First-principles data

With PBEsol, we obtain for Ga substituting for Si in ZrSiO4 (I41/amd) (1 in 6) (remark: doubtful) a net μ_spin per cell of 0.498 μ_B and a largest on-site spin moment of 0.046 μ_B.
With HSE06, we obtain for Li_{Cu} (site 2 of 3) in Ga3Cu4MgCa2 (C222) (substitution level 1/12) a ΔE_sub of 0.15 eV.
Calculations on the (110) surface of TiNbCN (I41md) (7.7 Å film) with SevenNet-0 (machine-learned potential) yield a surface energy γ of 2.44 J m-2.
Calculations on a (11-20) film of FePtO2 (thickness t ≈ 8 Å (ordered-cell indices), Ni substitution at the outermost Fe sites) with BEEF-vdW yield a net spin moment of 0.24 Bohr magnetons per atom.
With r2SCAN, we obtain for neutral O_{i} in ordered HgS0.125Te0.875 (Fmm2) (pure-element reservoirs, 32-atom supercell) a defect formation enthalpy ΔHf of -0.33 eV.
Calculations on Pt substituting for Zn (site 1 of 2) in 4H-ZnS (P63mc) (1 in 16) with r2SCAN+rVV10 yield a ΔE_sub of 3.31 eV.
With PBEsol, we obtain for CsPbSb (Cmc21) a mean atomic volume of 41.8 A^3/atom.
With MACE-MPA-0 (machine-learned potential), we obtain for the (001) surface of Pd8Al (I4/mmm) (7.7 Å film) a surface energy γ of 1.55 J m-2.
Calculations on neutral V_{In} (site 3 of 3) in Ga3In3As4Sb2 (Pm) (pure-element reservoirs, 24-atom supercell) with MACE-MPA-0+D3(BJ) (machine-learned potential) yield a defect formation enthalpy ΔHf of 1.12 eV.
With PBEsol, we obtain for Sc3Zr3MnBi2 (P-62m) a net spin moment of 0.13 Bohr magnetons per atom.
With HSE06, we obtain for neutral Nb_{Zr} (site 1 of 2) in Nb2Zr3N5 (C2/m) (30-atom simulation cell) a near-Fermi-level density of states (DOS, window half-width ≈ 0.4 eV) of 0.237 states/eV per atom.
With HSE06, we obtain for a (100) film of Al2CaTe4 (approximately 12 Å thick, indexed in the unit cell of the ordered structure) a calculated bandgap of 2.37 eV.